First-principles data

Cs3In3As2 (R-3m) by LDA (VWN) → DOS near EF (about ±0.2 eV) 1.186 states/eV per atom
Ta4N5 (I4/m, #87), -1.5% uniaxial strain along [100] by r2SCAN → DOS near EF (about ±0.2 eV) 0.159 states/eV per atom, energy relative to the unstrained structure 4.237 meV per atom, uniaxial stress (+ tensile, − compressive) -7.956 GPa